Relaxed structures from a DFT study of Ti(CH3)2Cp2 adsorbed on Si-terminated C54-TiSi2(111) precovered with 13.2 H per nm²

They can include metastable forms and reference structures, such as a clean host or a free molecule. Learned potentials proposed many of the starting structures, and made any amorphous part.

A slab (C12H40Si64Ti33), relaxed in rev-vdW-DF2 with the first 40 atoms held:
149
Lattice="13.9682 0 0 -5.9337 13.0041 0 0 0 27.5" pbc="T T F"
Si 10.981 0.555 6
Si 1.509 2.181 6
Si 6.006 3.806 6
Si 10.502 5.432 6
Si 1.03 7.057 6
Si 5.526 8.683 6
Si -3.946 10.308 6
Si 0.551 11.934 6
Si 8.08 1.548 6.934
Si -1.392 3.174 6.934
Si 3.104 4.799 6.934
Si 7.601 6.425 6.934
Si -1.871 8.05 6.934
Si 2.625 9.676 6.934
Si 7.122 11.301 6.934
Si -2.35 12.927 6.934
Ti 13.449 0.798 7.256
Ti 3.977 2.423 7.256
Ti 8.473 4.049 7.256
Ti -0.999 5.674 7.256
Ti 3.498 7.3 7.256
Ti 7.994 8.925 7.256
Ti -1.478 10.551 7.256
Ti 3.019 12.176 7.256
Ti 6.051 0.165 8.19
Ti 10.548 1.791 8.19
Ti 1.076 3.416 8.19
Ti 5.572 5.042 8.19
Ti 10.068 6.667 8.19
Ti 0.597 8.293 8.19
Ti 5.093 9.918 8.19
Ti -4.379 11.544 8.19
Si 1.948 1.04 8.512
Si 6.445 2.666 8.512
Si 10.941 4.291 8.512
Si 1.469 5.917 8.512
Si 5.965 7.542 8.512
Si -3.506 9.168 8.512
Si 0.99 10.793 8.512
Si 5.486 12.419 8.512
Si 8.491 0.474 9.433
Si -0.936 2.049 9.423
Si 3.477 3.702 9.433
Si 8.026 5.313 9.418
Si -1.463 6.961 9.401
Si 3.056 8.572 9.394
Si 7.537 10.201 9.432
Si -1.905 11.796 9.42
Si 4.301 1.308 9.71
Si -0.663 4.539 9.705
Si 3.828 6.184 9.741
Si 8.329 7.803 9.699
Si -1.13 9.416 9.716
Si 3.359 11.08 9.69
Si 7.851 12.668 9.717
Si 8.837 2.94 9.764
Si 10.905 0.612 10.508
Si 5.888 3.888 10.463
Si -4.013 10.348 10.517
Si 10.46 5.484 10.648
Si 0.982 7.175 10.579
Si 1.445 2.295 10.748
Si 5.506 8.778 10.661
Si 0.557 12.069 10.678
Ti 1.323 9.664 10.929
Ti 6.783 1.558 11.039
Ti 1.768 4.809 11.03
Ti 6.271 6.348 11.017
Ti -3.123 7.988 11.008
Ti 5.833 11.265 11.004
Ti -3.67 12.827 11.002
Ti 11.335 3.071 11.054
Ti -1.158 5.832 11.835
Ti 7.891 8.964 11.942
Ti 2.937 12.241 11.935
Si 4.635 0.098 11.99
Ti 13.461 0.824 11.986
Ti 3.889 2.446 11.983
Si 8.657 6.642 12.022
Ti 3.4 7.349 12.021
Si 3.661 9.871 11.97
Ti -1.438 10.574 11.979
Ti 8.505 4.145 12.062
Si 9.141 1.764 12.222
Si 4.148 5.009 12.223
Si -0.505 8.251 12.247
Si 8.212 11.476 12.203
Si -0.265 3.421 12.288
H -2.148 7.248 12.461
Si 6.094 3.684 12.772
Si 11.099 0.572 12.87
Si -3.806 10.209 12.879
H 4.65 1.144 13.237
Si 1.094 6.334 13.165
Si 5.928 7.557 13.203
Si 1.043 10.749 13.197
H 3.803 10.967 13.168
Si 1.987 0.921 13.251
Si 11.079 4.205 13.261
H 8.588 7.73 13.25
H -1.296 9.215 13.306
H 7.64 12.505 13.342
H 8.784 2.825 13.402
H 3.781 6.084 13.402
H 2.063 7.587 13.389
H 4.429 8.218 13.403
H 6.58 9.008 13.396
H 1.671 12.207 13.421
H 0.497 1.379 13.539
H 2.604 2.38 13.462
H 9.611 4.918 13.451
H -2.122 5.568 13.521
H -0.459 11.335 13.459
H 7.333 4.359 13.593
H -0.037 3.471 13.789
H 10.424 7.216 14.448
H 1.294 10.117 14.535
H 2.28 0.272 14.572
H 11.247 3.599 14.623
H 1.182 5.799 14.579
H 6.108 6.973 14.576
H 8.463 6.091 15.303
C -3.178 7.8 15.286
H -1.074 7.079 15.505
C -1.874 7.736 15.835
H 9.019 9.059 15.84
C -3.916 8.775 16.018
C 8.6 5.958 16.373
H 9.787 4.069 16.49
H -1.722 4.919 16.563
C -1.81 8.649 16.912
C 9.281 4.887 16.997
C -3.068 9.29 17.027
H 7.555 7.742 17.242
C 8.126 6.83 17.392
C -1.856 5.465 17.512
Ti 10.506 6.921 17.456
H -0.958 8.797 17.57
H -0.912 5.984 17.739
H -3.341 10.029 17.776
H -2.055 4.727 18.302
C 9.222 5.09 18.398
C 8.505 6.283 18.643
H 9.689 4.463 19.152
C -3.095 7.621 19.472
H -2.068 8.012 19.537
H 8.298 6.715 19.617
H -3.78 8.421 19.794
H 10.769 6.78 20.175

A slab (C12H40Si64Ti33), relaxed in rev-vdW-DF2 with the first 40 atoms held:
149
Lattice="13.9682 0 0 -5.9337 13.0041 0 0 0 27.5" pbc="T T F"
Si 10.981 0.555 6
Si 1.509 2.181 6
Si 6.006 3.806 6
Si 10.502 5.432 6
Si 1.03 7.057 6
Si 5.526 8.683 6
Si -3.946 10.308 6
Si 0.551 11.934 6
Si 8.08 1.548 6.934
Si -1.392 3.174 6.934
Si 3.104 4.799 6.934
Si 7.601 6.425 6.934
Si -1.871 8.05 6.934
Si 2.625 9.676 6.934
Si 7.122 11.301 6.934
Si -2.35 12.927 6.934
Ti 13.449 0.798 7.256
Ti 3.977 2.423 7.256
Ti 8.473 4.049 7.256
Ti -0.999 5.674 7.256
Ti 3.498 7.3 7.256
Ti 7.994 8.925 7.256
Ti -1.478 10.551 7.256
Ti 3.019 12.176 7.256
Ti 6.051 0.165 8.19
Ti 10.548 1.791 8.19
Ti 1.076 3.416 8.19
Ti 5.572 5.042 8.19
Ti 10.068 6.667 8.19
Ti 0.597 8.293 8.19
Ti 5.093 9.918 8.19
Ti -4.379 11.544 8.19
Si 1.948 1.04 8.512
Si 6.445 2.666 8.512
Si 10.941 4.291 8.512
Si 1.469 5.917 8.512
Si 5.965 7.542 8.512
Si -3.506 9.168 8.512
Si 0.99 10.793 8.512
Si 5.486 12.419 8.512
Si 8.484 0.475 9.429
Si 13.024 2.053 9.421
Si 3.484 3.72 9.429
Si 8.041 5.316 9.409
Si -1.464 6.959 9.406
Si 3.073 8.584 9.401
Si 7.538 10.199 9.427
Si -1.911 11.814 9.409
Si 4.3 1.326 9.726
Si -0.665 4.551 9.718
Si 3.841 6.202 9.725
Si 8.335 7.804 9.701
Si -1.142 9.437 9.69
Si 3.357 11.085 9.696
Si 7.848 12.667 9.71
Si 8.835 2.941 9.759
Si 10.898 0.607 10.511
Si 5.94 3.911 10.465
Si 1.028 7.178 10.528
Si -4.008 10.344 10.518
Si 10.462 5.483 10.648
Si 1.417 2.27 10.73
Si 5.506 8.783 10.667
Si 0.542 12.068 10.677
Ti 6.771 1.565 11.037
Ti 6.314 6.378 10.997
Ti -3.119 7.982 11.011
Ti 1.332 9.664 10.961
Ti 5.833 11.267 10.996
Ti -3.677 12.821 10.999
Ti 11.32 3.066 11.055
Ti 1.793 4.787 11.061
Ti -1.177 5.816 11.888
Ti 7.898 8.957 11.942
Ti 2.926 12.245 11.941
Si 4.616 0.106 11.991
Ti 13.445 0.811 11.981
Ti 3.847 2.491 12.001
Si 8.682 6.643 12.042
Ti 3.453 7.371 12.022
Si 3.679 9.889 11.998
Ti -1.464 10.591 11.965
Ti 8.498 4.146 12.058
Si -0.599 8.298 12.136
Si 9.132 1.763 12.217
Si 4.297 5.07 12.15
Si 8.204 11.467 12.188
Si -0.298 3.387 12.275
H 2.793 3.982 12.516
H -2.236 7.203 12.504
Si 6.098 3.622 12.791
Si 11.088 0.57 12.874
Si 1.074 6.608 12.854
Si -3.821 10.205 12.88
H 4.663 1.15 13.223
Si 5.981 7.537 13.21
Si 1.019 10.772 13.202
H 3.767 10.984 13.2
Si 1.96 0.828 13.266
Si 11.04 4.163 13.276
H 3.766 6.017 13.346
H 8.623 7.736 13.255
H -1.298 9.234 13.291
H 7.617 12.484 13.328
H 8.767 2.824 13.395
H 4.482 8.173 13.425
H 6.607 8.997 13.408
H -0.487 11.361 13.445
H 1.649 12.227 13.426
H 0.489 1.347 13.546
H 2.658 2.231 13.537
H 9.585 4.91 13.456
H -2.169 5.53 13.547
H 2.208 7.522 13.543
H 7.315 4.376 13.58
H -0.048 3.474 13.77
H -2.873 7.587 14.528
H 1.241 10.143 14.548
H 2.238 0.171 14.586
H 11.196 3.565 14.642
H 6.175 6.933 14.572
H -0.585 7.854 15.189
C -3.389 7.86 15.445
H 9.136 6.175 15.711
H -0.7 5.231 15.813
H -2.411 9.794 16.024
C 9.541 7.121 16.062
C -0.494 7.427 16.184
C -3.148 9.021 16.234
C -0.549 6.052 16.512
H 10.856 4.516 16.728
C 9.152 7.811 17.232
C -4.031 8.985 17.338
C -0.346 8.164 17.388
Ti -2.486 7.119 17.502
H -0.287 9.246 17.473
C 10.74 5.09 17.662
H 9.674 5.096 17.933
C -0.408 5.936 17.919
H 8.416 7.471 17.956
H -4.077 9.711 18.145
H 11.301 4.566 18.451
H -0.424 5.009 18.484
C -0.277 7.236 18.459
H -0.156 7.484 19.508
C -2.852 7.545 19.594
H 10.037 7.496 19.805
H -2.488 8.537 19.907
H -2.34 6.785 20.205

A slab (C12H40Si64Ti33), relaxed in rev-vdW-DF2 with the first 40 atoms held:
149
Lattice="13.9682 0 0 -5.9337 13.0041 0 0 0 27.5" pbc="T T F"
Si 10.981 0.555 6
Si 1.509 2.181 6
Si 6.006 3.806 6
Si 10.502 5.432 6
Si 1.03 7.057 6
Si 5.526 8.683 6
Si -3.946 10.308 6
Si 0.551 11.934 6
Si 8.08 1.548 6.934
Si -1.392 3.174 6.934
Si 3.104 4.799 6.934
Si 7.601 6.425 6.934
Si -1.871 8.05 6.934
Si 2.625 9.676 6.934
Si 7.122 11.301 6.934
Si -2.35 12.927 6.934
Ti 13.449 0.798 7.256
Ti 3.977 2.423 7.256
Ti 8.473 4.049 7.256
Ti -0.999 5.674 7.256
Ti 3.498 7.3 7.256
Ti 7.994 8.925 7.256
Ti -1.478 10.551 7.256
Ti 3.019 12.176 7.256
Ti 6.051 0.165 8.19
Ti 10.548 1.791 8.19
Ti 1.076 3.416 8.19
Ti 5.572 5.042 8.19
Ti 10.068 6.667 8.19
Ti 0.597 8.293 8.19
Ti 5.093 9.918 8.19
Ti -4.379 11.544 8.19
Si 1.948 1.04 8.512
Si 6.445 2.666 8.512
Si 10.941 4.291 8.512
Si 1.469 5.917 8.512
Si 5.965 7.542 8.512
Si -3.506 9.168 8.512
Si 0.99 10.793 8.512
Si 5.486 12.419 8.512
Si 8.485 0.476 9.429
Si 13.023 2.055 9.422
Si 3.484 3.721 9.428
Si 8.041 5.316 9.409
Si -1.464 6.959 9.407
Si 3.073 8.584 9.401
Si 7.537 10.2 9.426
Si -1.911 11.816 9.409
Si 4.3 1.326 9.726
Si -0.665 4.552 9.72
Si 3.842 6.203 9.725
Si 8.334 7.805 9.7
Si -1.142 9.438 9.689
Si 3.357 11.085 9.697
Si 7.848 12.668 9.71
Si 8.836 2.942 9.76
Si 10.898 0.61 10.511
Si 5.941 3.912 10.465
Si 1.027 7.179 10.525
Si -4.012 10.346 10.514
Si 10.462 5.484 10.649
Si 1.417 2.271 10.73
Si 5.505 8.784 10.666
Si 0.542 12.069 10.677
Ti 6.771 1.566 11.037
Ti 6.314 6.379 10.996
Ti -3.119 7.984 11.011
Ti 1.333 9.666 10.961
Ti 5.833 11.268 10.996
Ti -3.677 12.822 10.999
Ti 11.321 3.069 11.062
Ti 1.794 4.788 11.06
Ti -1.178 5.819 11.892
Ti 7.897 8.96 11.94
Ti 2.926 12.246 11.941
Si 4.616 0.108 11.991
Ti 13.445 0.814 11.981
Ti 3.847 2.493 12
Si 8.682 6.645 12.041
Ti 3.455 7.373 12.021
Si 3.68 9.891 11.998
Ti -1.465 10.592 11.963
Ti 8.496 4.149 12.059
Si 4.297 5.071 12.149
Si -0.598 8.301 12.135
Si 9.131 1.765 12.219
Si 8.2 11.469 12.189
Si -0.296 3.389 12.276
H 2.794 3.983 12.517
H -2.244 7.203 12.508
Si 6.097 3.622 12.791
Si 1.076 6.61 12.849
Si 11.088 0.572 12.874
Si -3.821 10.216 12.874
H 4.661 1.151 13.224
Si 5.981 7.539 13.208
Si 1.018 10.772 13.201
H 3.767 10.986 13.201
Si 1.96 0.829 13.266
Si 11.036 4.17 13.286
H 3.767 6.019 13.345
H 8.619 7.738 13.253
H -1.298 9.236 13.291
H 7.617 12.487 13.329
H 8.765 2.826 13.396
H 4.482 8.175 13.425
H 6.606 8.999 13.407
H -0.489 11.36 13.446
H 1.649 12.226 13.427
H 0.489 1.35 13.545
H 2.659 2.232 13.536
H 9.58 4.917 13.461
H 2.207 7.523 13.543
H 7.313 4.377 13.58
H -2.172 5.538 13.556
H -0.045 3.481 13.771
H -2.975 7.682 14.533
H 1.24 10.141 14.547
H 2.236 0.173 14.587
H 6.174 6.937 14.571
H 11.186 3.578 14.656
H -0.709 7.473 15.11
C -3.459 8.048 15.435
H 8.95 6.494 15.816
H -2.348 9.945 15.878
C 9.429 7.426 16.106
C -3.128 9.238 16.147
C -0.619 7.291 16.177
H -0.897 5.078 16.32
H 10.532 4.808 16.788
C -0.708 6.03 16.812
H -0.294 9.346 17.013
C 9.105 8.213 17.234
C -0.412 8.278 17.18
C -3.995 9.332 17.26
Ti -2.585 7.374 17.526
C 10.54 5.386 17.727
H 8.352 7.975 17.981
H -3.98 10.11 18.018
H 9.501 5.474 18.081
C -0.548 6.235 18.205
C -0.359 7.618 18.431
H 11.121 4.816 18.468
H -0.607 5.468 18.972
H -0.217 8.093 19.397
C -2.935 7.895 19.598
H 9.953 7.853 19.806
H -2.578 8.902 19.87
H -2.42 7.167 20.243

A slab (C12H40Si64Ti33), relaxed in rev-vdW-DF2 with the first 40 atoms held:
149
Lattice="13.9682 0 0 -5.9337 13.0041 0 0 0 27.5" pbc="T T F"
Si 10.981 0.555 6
Si 1.509 2.181 6
Si 6.006 3.806 6
Si 10.502 5.432 6
Si 1.03 7.057 6
Si 5.526 8.683 6
Si -3.946 10.308 6
Si 0.551 11.934 6
Si 8.08 1.548 6.934
Si -1.392 3.174 6.934
Si 3.104 4.799 6.934
Si 7.601 6.425 6.934
Si -1.871 8.05 6.934
Si 2.625 9.676 6.934
Si 7.122 11.301 6.934
Si -2.35 12.927 6.934
Ti 13.449 0.798 7.256
Ti 3.977 2.423 7.256
Ti 8.473 4.049 7.256
Ti -0.999 5.674 7.256
Ti 3.498 7.3 7.256
Ti 7.994 8.925 7.256
Ti -1.478 10.551 7.256
Ti 3.019 12.176 7.256
Ti 6.051 0.165 8.19
Ti 10.548 1.791 8.19
Ti 1.076 3.416 8.19
Ti 5.572 5.042 8.19
Ti 10.068 6.667 8.19
Ti 0.597 8.293 8.19
Ti 5.093 9.918 8.19
Ti -4.379 11.544 8.19
Si 1.948 1.04 8.512
Si 6.445 2.666 8.512
Si 10.941 4.291 8.512
Si 1.469 5.917 8.512
Si 5.965 7.542 8.512
Si -3.506 9.168 8.512
Si 0.99 10.793 8.512
Si 5.486 12.419 8.512
Si 8.489 0.469 9.434
Si 13.026 2.056 9.42
Si 3.476 3.71 9.424
Si 8.03 5.311 9.413
Si -1.463 6.969 9.408
Si 3.074 8.571 9.39
Si 7.541 10.198 9.431
Si -1.905 11.82 9.424
Si 4.295 1.319 9.692
Si -0.675 4.55 9.709
Si 3.841 6.186 9.74
Si 8.333 7.799 9.699
Si -1.142 9.452 9.734
Si 3.355 11.079 9.689
Si 7.84 12.671 9.698
Si 8.835 2.936 9.76
Si 10.905 0.61 10.509
Si 5.909 3.891 10.468
Si 1.003 7.172 10.514
Si -4.036 10.361 10.497
Si 1.427 2.294 10.73
Si 10.463 5.489 10.651
Si 5.521 8.775 10.658
Si 0.535 12.056 10.733
Ti 1.35 9.64 10.944
Ti 6.781 1.553 11.037
Ti 1.773 4.798 11.029
Ti 6.285 6.348 11.012
Ti -3.12 8 11.011
Ti 5.838 11.265 10.999
Ti -3.691 12.847 10.96
Ti 11.32 3.071 11.055
Ti -1.168 5.808 11.878
Ti 7.9 8.96 11.94
Ti 2.957 12.238 11.933
Ti 13.45 0.819 11.973
Ti 3.861 2.45 11.966
Si 8.667 6.639 12.028
Ti 3.459 7.357 12.029
Si 3.697 9.868 11.955
Si 4.618 0.125 12.052
Ti 8.49 4.138 12.053
Ti -1.42 10.635 12.055
Si 9.131 1.759 12.218
Si 4.174 5.003 12.197
Si -0.611 8.306 12.18
Si 8.227 11.48 12.195
Si -0.296 3.39 12.272
H -2.165 7.249 12.492
Si 6.084 3.631 12.779
Si 1.07 6.628 12.835
Si -3.813 10.163 12.85
Si 11.099 0.589 12.873
H 3.87 10.968 13.143
Si 1.958 0.945 13.215
Si 5.974 7.543 13.216
H 8.615 7.73 13.243
Si 1.179 10.658 13.237
H -1.71 12.05 13.227
H 4.534 1.225 13.262
Si 11.031 4.171 13.272
H 7.634 12.502 13.33
H 2.544 2.419 13.418
H 8.768 2.821 13.395
H 9.572 4.915 13.443
H 3.791 6.055 13.383
H 4.479 8.195 13.417
H 6.603 9.002 13.399
H -1.26 9.207 13.37
H 0.464 1.379 13.526
H -2.195 5.551 13.512
H 1.758 12.129 13.472
H 7.309 4.36 13.574
H 2.223 7.489 13.557
H -0.279 11.064 13.615
H -0.044 3.496 13.766
H 2.273 0.291 14.53
H -2.777 7.502 14.529
H 1.536 9.956 14.517
H 6.171 6.951 14.582
H 11.189 3.612 14.657
H -0.909 6.111 15.265
C -3.389 7.788 15.379
H 9.162 6.07 15.579
C 9.506 7.043 15.922
H -2.519 9.768 15.982
H -0.403 8.638 16.084
C -3.248 8.98 16.148
C -0.775 6.439 16.293
C -0.508 7.767 16.726
C 8.984 7.768 17.02
H 10.457 4.504 17.139
C 9.726 8.963 17.156
H -1.006 4.537 17.441
C -0.82 5.606 17.439
Ti -2.676 7.141 17.544
H 8.185 7.437 17.679
H -4.39 9.723 17.918
C 10.402 5.213 17.982
C -0.41 7.752 18.137
H 9.342 5.349 18.244
C -0.602 6.418 18.575
H 10.925 4.762 18.84
H -0.243 8.615 18.776
C -3.032 7.932 19.528
H -0.619 6.085 19.608
H 9.857 7.917 19.743
H -2.675 8.967 19.656
H -2.514 7.304 20.268

A slab (H24Si64Ti32), relaxed in rev-vdW-DF2 with the first 40 atoms held:
120
Lattice="13.9682 0 0 -5.9337 13.0041 0 0 0 27.5" pbc="T T F"
Si 10.981 0.555 6
Si 1.509 2.181 6
Si 6.006 3.806 6
Si 10.502 5.432 6
Si 1.03 7.057 6
Si 5.526 8.683 6
Si -3.946 10.308 6
Si 0.551 11.934 6
Si 8.08 1.548 6.934
Si -1.392 3.174 6.934
Si 3.104 4.799 6.934
Si 7.601 6.425 6.934
Si -1.871 8.05 6.934
Si 2.625 9.676 6.934
Si 7.122 11.301 6.934
Si -2.35 12.927 6.934
Ti 13.449 0.798 7.256
Ti 3.977 2.423 7.256
Ti 8.473 4.049 7.256
Ti -0.999 5.674 7.256
Ti 3.498 7.3 7.256
Ti 7.994 8.925 7.256
Ti -1.478 10.551 7.256
Ti 3.019 12.176 7.256
Ti 6.051 0.165 8.19
Ti 10.548 1.791 8.19
Ti 1.076 3.416 8.19
Ti 5.572 5.042 8.19
Ti 10.068 6.667 8.19
Ti 0.597 8.293 8.19
Ti 5.093 9.918 8.19
Ti -4.379 11.544 8.19
Si 1.948 1.04 8.512
Si 6.445 2.666 8.512
Si 10.941 4.291 8.512
Si 1.469 5.917 8.512
Si 5.965 7.542 8.512
Si -3.506 9.168 8.512
Si 0.99 10.793 8.512
Si 5.486 12.419 8.512
Si 8.492 0.473 9.432
Si 13.03 2.051 9.424
Si 3.477 3.702 9.432
Si 8.027 5.313 9.418
Si -1.463 6.962 9.402
Si 3.057 8.572 9.394
Si 7.538 10.201 9.433
Si -1.905 11.797 9.419
Si 4.3 1.308 9.709
Si -0.663 4.541 9.709
Si 3.829 6.184 9.741
Si 8.331 7.802 9.703
Si -1.13 9.418 9.716
Si 3.358 11.079 9.688
Si 7.851 12.669 9.716
Si 8.837 2.94 9.761
Si 10.907 0.615 10.508
Si 5.89 3.889 10.462
Si -4.014 10.346 10.516
Si 10.456 5.487 10.647
Si 0.985 7.175 10.579
Si 1.443 2.295 10.747
Si 5.509 8.778 10.663
Si 0.557 12.068 10.676
Ti 1.324 9.664 10.929
Ti 6.782 1.557 11.036
Ti 1.769 4.808 11.028
Ti 6.273 6.348 11.017
Ti -3.12 7.988 11.01
Ti 5.832 11.266 11.002
Ti -3.671 12.825 11.004
Ti 11.334 3.076 11.06
Ti -1.166 5.836 11.841
Ti 7.895 8.962 11.947
Ti 2.938 12.242 11.931
Si 4.636 0.098 11.989
Ti 13.457 0.829 11.984
Ti 3.888 2.444 11.981
Si 8.66 6.64 12.032
Ti 3.404 7.35 12.02
Si 3.662 9.871 11.969
Ti -1.435 10.574 11.981
Ti 8.499 4.144 12.057
Si 9.139 1.765 12.218
Si 4.148 5.007 12.219
Si -0.504 8.251 12.245
Si 8.204 11.481 12.201
Si -0.266 3.426 12.289
H -2.16 7.25 12.47
Si 6.09 3.678 12.77
Si 11.097 0.574 12.87
Si -3.811 10.231 12.873
Si 1.984 0.924 13.25
H 4.646 1.144 13.236
Si 1.094 6.338 13.165
Si 5.933 7.551 13.206
Si 1.05 10.754 13.192
H 3.807 10.97 13.163
Si 11.062 4.219 13.271
H 8.63 7.727 13.254
H -1.285 9.214 13.311
H 7.635 12.51 13.34
H 8.778 2.824 13.396
H 9.589 4.933 13.445
H 3.781 6.082 13.398
H 2.067 7.586 13.387
H 4.435 8.214 13.404
H 6.586 8.999 13.402
H 1.675 12.212 13.417
H 0.494 1.383 13.536
H 2.602 2.382 13.459
H -2.148 5.588 13.524
H -0.452 11.344 13.452
H 7.325 4.362 13.585
H -0.033 3.478 13.788
H 1.3 10.125 14.532
H 2.276 0.28 14.573
H 11.219 3.621 14.637
H 1.196 5.79 14.571
H 6.117 6.957 14.574
